Simulation summary

Calculations on Mo(CO)6 adsorbed on a full inhibitor layer of butylamine (bound by BuNH2 → C4H10N* + ½ H2; 6.1 per nm²) on clean (110) surface of tungsten (1.48 nm² cell) with rev-vdW-DF2//r2SCAN+rVV10 (remark: not checked against measurements) yield a non-dissociative adsorption energy (negative if bound) of -0.27 eV.
Calculations on tetrakis(dimethylamido)hafnium adsorbed on a full inhibitor layer of pivalic acid (bound by tBuCOOH + NH2* → C5H9O2* + NH3; 3.4 per nm²) on a-Si3N4 with an areal density of 4.3 per nm² for NH2 and 4.3 per nm² for NH (1.16 nm² cell) with ωB97M-V//r2SCAN+rVV10 (remark: not checked against measurements; one patch of a glass that a learned potential made; the slab has a lower form) yield a non-dissociative adsorption energy (negative if bound) of -0.76 eV.
With optB88-vdW//r2SCAN+rVV10, we obtain for methoxo(methyl)bis(methylcyclopentadienyl)hafnium adsorbed on a full inhibitor layer of acetylacetone (enol) (bound by Hacac + OH* → C5H7O2* + H2O; 3.3 per nm²) on amorphous HfO2 surface with an OH density of 6.7 nm⁻² (1.19 nm² cell) (remark: not checked against measurements; one patch of a glass that a learned potential made) a non-dissociative adsorption energy (negative if bound) of -1.01 eV.
Calculations on bis(ethylcyclopentadienyl)ruthenium adsorbed on a full inhibitor layer of benzotriazole (bound by benzotriazole → C6H5N3*; 1.9 per nm²) on clean (0001) surface of ruthenium (1.57 nm² cell) with rev-vdW-DF2//r2SCAN+rVV10 (remark: not checked against measurements) yield a non-dissociative adsorption energy (negative if bound) of -0.95 eV.
With rev-vdW-DF2//r2SCAN+rVV10, we obtain for bis(ethylcyclopentadienyl)ruthenium adsorbed on a full inhibitor layer of trimethoxy(propyl)silane (bound by Si(nPr)(OMe)3 + H* → SiC5H13O2* + CH4O; 2.8 per nm²) on amorphous SiO2 surface with an OH density of 4.1 nm⁻² (1.45 nm² cell) (remark: not checked against measurements; one patch of a glass that a learned potential made; the slab has a lower form) a non-dissociative adsorption energy (negative if bound) of -0.59 eV.
Calculations on MoO2Cl2 adsorbed on a full inhibitor layer of thiophene (bound by thiophene → C4H3S* + ½ H2; 3.9 per nm²) on bare TiN(100) (1.78 nm² cell) with r2SCAN+rVV10 (remark: not checked against measurements; its electronic state is in doubt) yield a non-dissociative adsorption energy (negative if bound) of -1.89 eV.
Calculations on trimethoxy(phenyl)silane adsorbed on clean (110) surface of molybdenum (1.12 nm² cell) with RPBE//r2SCAN+rVV10 (remark: not checked against measurements; crowded by its periodic images) yield a non-dissociative adsorption energy (negative if bound) of -1.16 eV.
Calculations on MoO2Cl2 adsorbed on a full inhibitor layer of isopropanol (bound by iPrOH + OH* → C3H7O* + H2O; 3.6 per nm²) on amorphous Al2O3 surface with an OH density of 7.2 nm⁻² (1.11 nm² cell) with optB88-vdW//r2SCAN+rVV10 (remark: not checked against measurements; one patch of a glass that a learned potential made; the slab has a lower form) yield a non-dissociative adsorption energy (negative if bound) of -0.58 eV.
With HSE06-D3(BJ)//r2SCAN+rVV10, we obtain for AsH3 adsorbed on H/Si(100)-(2×1) at one H per dimer atom (1.18 nm² cell) (remark: not checked against measurements) a non-dissociative adsorption energy (negative if bound) of -0.33 eV.
Calculations on (cyclopentadienyl)tris(dimethylamido)hafnium adsorbed on a full inhibitor layer of butyl(dimethylamino)dimethylsilane (bound by SiMe2(nBu)(NMe2) → SiC8H20N* + ½ H2; 1.3 per nm²) on clean (111) surface of copper (1.48 nm² cell) with r2SCAN+rVV10 (remark: not checked against measurements) yield a non-dissociative adsorption energy (negative if bound) of -0.94 eV.
Calculations on tris(acetylacetonato)ruthenium adsorbed on amorphous Ta2O5 surface with an OH density of 4.7 nm⁻² (1.27 nm² cell) with HSE06-D3(BJ)//r2SCAN+rVV10 (remark: not checked against measurements; crowded by its periodic images; one patch of a glass that a learned potential made; the slab has a lower form) yield a non-dissociative adsorption energy (negative if bound) of -2.10 eV.
With ωB97M-V//r2SCAN+rVV10, we obtain for acetylacetone (enol) adsorbed on AlN(0001) with a mixed 3:1 NH2:NH3 termination, one group on every top Al atom (1.00 nm² cell) (remark: not checked against measurements; the polar slab has an unscreened field) a non-dissociative adsorption energy (negative if bound) of -0.68 eV.
Calculations on RuO4 adsorbed on clean (111) surface of iridium (1.02 nm² cell) with optB88-vdW//r2SCAN+rVV10 (remark: not checked against measurements; a lower, reacted state exists) yield a non-dissociative adsorption energy (negative if bound) of -2.84 eV.
Calculations on HfCl4 adsorbed on a full inhibitor layer of butanal (bound by butanal → C4H7O* + ½ H2; 6.1 per nm²), less one molecule per cell, on clean (0001) surface of cobalt (1.47 nm² cell) with optB88-vdW//r2SCAN+rVV10 (remark: not checked against measurements; the reference layer relaxed to a lower form) yield a non-dissociative adsorption energy (negative if bound) of -0.31 eV.
With optB88-vdW//r2SCAN+rVV10, we obtain for (cyclopentadienyl)tris(dimethylamido)hafnium adsorbed on amorphous TiO2 surface with an OH density of 4.1 nm⁻² (1.46 nm² cell) (remark: not checked against measurements; one patch of a glass that a learned potential made; the adsorbed molecule has a nearly broken bond) a non-dissociative adsorption energy (negative if bound) of -1.85 eV.